Computed values

crystal; system; functional; remark; ω_harm [cm^-1]
amorphous SiO2 with 4.1 OH/nm²; loss peak (mostly the antisymmetric C-H stretch of CH3 bonded to N) in the infrared difference spectrum (after less before, reacting groups only, field normal to the surface, 20 cm-1 line width) of the step O-H* + (O)2Hf(NEtMe)2* → (O)3Hf(NEtMe)* + HNEtMe (earlier: Hf(NEtMe)4 binds at O-H and loses NEtMe as HNEtMe, then the grafted group loses NEtMe as HNEtMe to another O-H), 1.5 nm² cell; r2SCAN+rVV10; "such values missed their lab check in r2SCAN+rVV10; one small patch, and a learned potential made the glass; the product may have lower forms"; 3036